First-principles data

At the DFT-HSE06 level, rhombohedral CdInGaSnO6 (R3, no. 146) shows an energy of formation of -1.57 eV per atom.

According to DFT-r2SCAN, monoclinic Cs7Ag4 (C2/m, no. 12) has a density of 2.49 g/cm³, an energy above competing phases of 25 meV/atom, a cohesive energy of 1.45 eV/atom and a states at Fermi level of 0.71 per eV per atom.

According to r²SCAN+rVV10, triclinic Mg4Sb2S7 (P-1, no. 2) (no spin) has an energy of formation of -1.12 eV per atom.

According to DFT-r2SCAN, the (11-20) surface of hexagonal VGe2 (P6222, no. 180) has a surface energy of 1.29 J/m².

At the r²SCANh level, monoclinic Pb4Sn2TaSbO13 (C2, no. 5) shows an energy of formation of -1.86 eV per atom.

According to DFT-r2SCAN, the (100) surface of orthorhombic Ga2AlAs3 (Cmc21, no. 36) has an ionization potential of 5.44 eV.

At the r²SCAN+U level, monoclinic FePO4 (P21/c) shows a density of 3.01 g/cm³ and an energy above competing phases of 11 meV/atom. When it is measured, the density is 3.049 g/cm³ (γ, crystal structure).

According to r²SCAN+rVV10, cubic Cs4Mg7Sb14 (P23, no. 195) has an energy of formation of -0.38 eV per atom.

According to Boltzmann transport at a constant relaxation time (r²SCAN's bands fitted to HSE06's, with spin-orbit coupling), rhombohedral AgBiTeSe (R3m, no. 160) (temperature: 300, bands: hse06, doping: 20) has a Seebeck coefficient with 10²⁰ holes per cm³ at 300 K from the bands alone of 153 μV/K, a conductivity mass with 10²⁰ holes per cm³ at 300 K of 0.21 mₑ, a complexity factor with 10²⁰ holes per cm³ at 300 K of 16.0, a peak power factor with holes at 300 K for 10 fs of 32.3 μW/(cm K²), a peak power factor with holes at 300 K for 10 fs along the best axis of 33.3 μW/(cm K²) and a ratio of the best axis's peak power factor with holes at 300 K to the worst axis's at that doping of 1.1.

According to DFT-r2SCAN, the (010) surface of K5Te (Pmmn) has a surface energy of 0.11 J/m².

According to DFT-r2SCAN, cubic Sc12Hf4N15 (Im-3m, no. 229) has a computed band gap of 0.00 eV.

According to DFT-HSE06, monoclinic ZnSb2 (P21/c, no. 14) has a net moment of 0.00 μB per atom.

At the HSE06+D3 level, zinc-blende GaP (F-43m, no. 216) (temperature: 300) shows a lattice thermal conductivity in its best direction at 300 K by the Boltzmann equation in HSE06 of 127.25 W/(m K), a mean lattice thermal conductivity with one isotope of each element at 300 K by the Boltzmann equation in HSE06 of 145.39 W/(m K), a share of the heat-carrying phonons' scattering that is by four-phonon collisions at 300 K by the Boltzmann equation in HSE06 of 18.0 %, a free path beyond which half of the heat is carried at 300 K by the Boltzmann equation in HSE06 of 892.0 nm, a lattice thermal conductivity along a at 300 K by the Boltzmann equation in HSE06 of 127.25 W/(m K) and a lattice thermal conductivity along b at 300 K by the Boltzmann equation in HSE06 of 127.25 W/(m K). Experimentally, it has a thermal conductivity of 75.2 W/(m K) (cubic, 298 K).

At the r²SCAN+rVV10 level, hexagonal DyHS (P63/mmc, no. 194) shows a density of 7.29 g/cm³ and an energy above competing phases of 13 meV/atom.

At the HSEsol level, rhombohedral YAg3Se3 (R-3, no. 148) shows an energy of formation of -0.88 eV per atom.

At the DFT-r2SCAN level, trigonal Be12SiB6 (P3m1, no. 156) shows a least plasma energy over polarisations of 1.97 eV, a ratio of the second-greatest to the greatest of the three principal plasma energies of 1, a share of sunlight that a flat surface absorbs of 51 %, a transmittance of daylight through a film 10 nm thick of 67 %, a plasmonic quality −ε1/ε2 at 633 nm of 0.00 and a reflectance at 633 nm of 26 %.